face-centered cubic Pd, +2.4% strain applied along the [110] axis by DFT-r2SCAN → D(E) averaged from about 0.2 eV below to about 0.2 eV above E_F 2.116 states/eV per atom, average band velocity magnitude at E_F 2.966 10⁵ m/s, polarization-averaged intraband plasma energy 7.359 eV, product of resistivity and electron mean free path, averaged over directions 4.350 10⁻¹⁶ Ω m², strain energy 2.732 meV per atom, uniaxial stress (tension positive) 2.143 GPa; vs experimental value: unstrained Pd (Fm-3m): plasma energy = 5.5 eV
YCu [No. 194] by DFT-HSE06 → D(E) averaged from about 0.2 eV below to about 0.2 eV above E_F 0.830 states/eV per atom, average band velocity magnitude at E_F 2.766 10⁵ m/s
LiCu6Ge [P-6m2] by r2SCAN+rVV10 → D(E) averaged from about 0.2 eV below to about 0.2 eV above E_F 0.261 states/eV per atom
GeSSe [No. 11] by rVV10 → D(E) averaged from about 0.2 eV below to about 0.2 eV above E_F 0.178 states/eV per atom, modulus of rigidity (Hill average) 18.50 GPa, Hill-averaged Young's modulus 47.76 GPa, isotropic Poisson ratio (VRH) 0.291
TaW2S2Se4 [P3m1] by DFT-HSE06 → D(E) averaged from about 0.2 eV below to about 0.2 eV above E_F 0.359 states/eV per atom
Nb2PtS4Se2 [No. 156] by mBEEF → D(E) averaged from about 0.2 eV below to about 0.2 eV above E_F 0.481 states/eV per atom
hexagonal FeGe, biaxially strained by +1.5% in the (10-10) plane by DFT (LDA) → D(E) averaged from about 0.2 eV below to about 0.2 eV above E_F 0.913 states/eV per atom, degree of spin polarisation around E_F -12.71 %, maximum site-projected spin moment 1.874 μB; vs experimental value: unstrained FeGe (hexagonal, P6/mmm): ordered moment = 1.67 μB (for Fe, 4.2 K)
Na3HgF6 [No. 146] by r2SCAN+D3(BJ)-ATM (remark: doubtful: the average over energy may be far from the value at the Fermi level itself, and can even change the other way) → D(E) averaged from about 0.2 eV below to about 0.2 eV above E_F 1.018 states/eV per atom
NiCu [No. 166] by TM → D(E) averaged from about 0.2 eV below to about 0.2 eV above E_F 1.029 states/eV per atom, average band velocity magnitude at E_F 2.941 10⁵ m/s, degree of spin polarisation around E_F -62.43 %, maximum site-projected spin moment 0.460 μB
Nb3Ta2Mo4 [No. 164] by MS-PBEl (remark: doubtful) → D(E) averaged from about 0.2 eV below to about 0.2 eV above E_F 0.677 states/eV per atom
Cu2In [No. 63] by DFT-PBEsol → D(E) averaged from about 0.2 eV below to about 0.2 eV above E_F 0.280 states/eV per atom
ordered SnS0.2Se0.4Te0.4 [No. 160], cell parameters taken from Ge5SSe2Te2 by DFT (LDA) → D(E) averaged from about 0.2 eV below to about 0.2 eV above E_F 0.114 states/eV per atom